Calculated properties

Ag$_{3}$Au (001) (C2/m, monoclinic), slab thickness = 4.9 Å by EAM (force field) => surface energy σ 1.14 J m⁻²
Si$_{2}$GeSn (P3m1, trigonal) by DFT (PBE) (remark: doubtful) => electronic density of states near the Fermi level (within about 0.2 eV) 0.103 states/eV per atom
Ag$_{2}$Na$_{3}$Cl$_{5}$ (R-3m, rhombohedral) by DFT (PBE) => E$_{form}$ -1.27 eV per atom
Ga5AlN6 (Cm), neutral N vacancy (site 6 of 6), 24-atom cell, from the pure elements by DFT (PBEsol) => E$_{form}$ 3.71 eV
HfCoNiSi2 (I-4m2), (100) surface, 7.5 Å film by DFT (PBE) => work function 4.44 eV
matlockite-type SrFBr (100), slab thickness = 10.4 Å by DFT (PBE) => CBM depth below vacuum 1.77 eV
Si$_{3}$C$_{2}$Ge (100) (Imm2, orthorhombic), slab thickness = 6.2 Å by DFT (PBEsol) => theoretical lowest direct band-gap energy E$_{dir}$ 0.557 eV
Cu$_{4}$PtY (F-43m, cubic), neutral platinum vacancy ($\mathrm{V_{Pt}}$), 24-atom cell, μ$_{i}$ = μ$_{i}$(pure element) by DFT (LDA) => E$_{form}$ 2.59 eV